First-principles data

Si<sub>36</sub>N<sub>22</sub>C<sub>28</sub>H<sub>54</sub> model of a-SiCN:H at 39 at% H, reaction Si-H + HBr → Si-Br + H2 of one molecule with one Si-H bond, at one 1.5 Å bond picked as typical, with the attacked Si bonded to 1 H, 1 N and 2 C, and the leaving H to 1 Si, in the product; r2SCAN+rVV10 (remark: the glass is a bond-switching model); Si–Br_mol distance at the attacked Si: 2.31 Å
fluorine-terminated m-HfO<sub>2</sub>(-111) with a F surface density of 18.3 nm⁻², ligand transfer F* + Si(CH3)4 → CH3* + SiF(CH3)3, which hands CH3 to a top Hf atom (originally bonded to 5 F and 3 O), lateral cell area of 1.31 nm²; HSE06-D3(BJ)//r2SCAN+rVV10 (remark: not checked against measurements; the starting site has a lower form; the surface is metastable, as it has a lower form); adsorption energy of the unreacted molecule (negative = exothermic): -0.48 eV; E<sub>rxn</sub> for the most stable form of the surface found, isolated reactants to isolated products: 0.65 eV
amorphous indium-gallium oxide (1:5 In:Ga), O atom (bonded to 3 Ga; 3.48 Å from the defect) at an O vacancy holding one H (charge +1; as H on metal; the missing O was bonded to 3 Ga; nearest metals Ga at 1.8 Å, Ga at 2.2 Å, Ga at 2.3 Å, Ga at 2.8 Å and Ga at 3.4 Å); LAK on r2SCAN geometries (remark: such values missed their lab check; a learned potential made the glass); ¹⁷O quadrupole coupling constant (C_Q): 4.77 MHz
a free-standing (112) film of 6 cation layers cut from anatase (I41/amd) TiO2, with 1 NH3 taken up on each face per 29 Å² cell; HSE06 on r2SCAN+rVV10 geometries (remark: not checked against measurements; these methods wrongly put other TiO2 phases below rutile); energy relative to bulk rutile (P42/mnm) and isolated NH<sub>3</sub> at 0 K: -16.0 meV per cation; relative energy of the corresponding bulk phase (bulk rutile, P42/mnm, taken as zero): -91.7 meV per cation